First-principles data

According to HSE06 hybrid DFT, tetragonal TaMnRh2 (P4/mmm, no. 123) (remark: doubtful: it relaxed to a cell whose proportions differ from the given one's by over 8%; without LO-TO splitting) has an ω_max(Γ) of 258 cm⁻¹.
At the PET-OMat-S (machine-learned potential) level, L12 MnNi3 (uniaxial [110] strain of -1%) (remark: without LO-TO splitting) shows an ω_max(Γ) of 291 cm⁻¹.
At the DFT (PBEsol) level, Ca2Co4B4ON (Cmmm) (remark: without LO-TO splitting) shows an ω_max(Γ) of 1202 cm⁻¹.
At the DFT (PBEsol) level, Y2AsTe (R-3m) (remark: without LO-TO splitting) shows an ω_max(Γ) of 214 cm⁻¹.